Ti6GaSn [P-6m2, no. 187] | PET-OMat-S (machine-learned potential) | lowest optical-branch frequency at the BZ center (negative for an imaginary mode): 93.84 1/cm
ordered Sn0.75Ge0.25O2 [Cmmm, no. 65] | rigid-ion Morse (force field) | lowest optical-branch frequency at the BZ center (negative for an imaginary mode): 166.9 1/cm
SnSiO4 [P63] | DFT (PBE) | lowest optical-branch frequency at the BZ center (negative for an imaginary mode): -64.79 1/cm
ordered Sc0.5In0.5N [R-3m, no. 166], +1% isotropic strain within the (0001) plane | MACE-MPA-0 (machine-learned potential) | lowest optical-branch frequency at the BZ center (negative for an imaginary mode): 86.47 1/cm